Simulation summary

HgCd2S2Se in R3m by PET-OMAD-S (machine-learned potential) → Voigt–Reuss–Hill shear modulus 15.34 GPa, Hill-averaged Young's modulus 42.16 GPa, stiffness matrix element C11 77.49 GPa, stiffness matrix element C12 47.35 GPa, stiffness matrix element C13 41.46 GPa, stiffness matrix element C33 88.00 GPa